Pb₂ScSbO₆ in #146; r2SCAN with the gap of HSE06, with independent particles; imaginary refractive index k of the film at 193 nm 1.23; real part of the film's complex refractive index at 193 nm 2.09
Ag4Mn3O8 in P41212, temperature: 300, mass of: Ag, mass: 9.0; Boltzmann equation in r2SCAN+U, with Ag's mass set to 9; mean fractional linewidth ⟨Γ/ω⟩ at room temperature from the phonon BTE (r2SCAN+U, one element assigned a different mass) 3.84 %; relative coherence contribution to the lattice thermal conductivity at room temperature (BTE, r2SCAN+U, mass of one element modified) 30.11 %; four-phonon scattering fraction for heat-carrying phonons at room temperature (BTE, r2SCAN+U, one element's mass changed) 12.3 %; Λ_50 at room temperature (phonon BTE, r2SCAN+U, mass of one element changed) 34.2 nm
Ra₂AuP in #225; r2SCAN+rVV10; mass per unit volume 8.73 g/cc; formation energy with respect to competing phases 19 meV per atom; cohesive energy E_c 3.61 eV/atom
Sr₂OBr₂ in #72; r2SCAN, averaged at 300 K, over all directions; mean hole effective mass m_h* 4.55 m_0
Mo₂TcSi (211) surface in #131; r²SCAN; WF 4.31 eV
Ti₂Sn₆Ge₂O₅ in #4; r²SCAN; volume per atom 22.0 Å^3/atom
AgGa2Ge2As5 in C2; r²SCAN; ΔE_f -0.16 eV/atom
Zr₃TaC₄ in #65; r²SCAN; magnetization M 0.00 Bohr magnetons per atom
GaAl3As4 in P-43m; Slack's formula on r2SCAN's elastic constants; lattice thermal conductivity at room temperature from the Slack model 11.0 W m-1 K-1
CoMn₂O₃ in #36; r2SCAN+U; ΔE_f -1.72 eV/atom
BiVO4 in I-42m; r²SCAN; r2SCAN electronic dielectric constant 5.62
HfTiO₄ (110) surface in #29; r²SCAN; surface energy γ 1.25 J m⁻²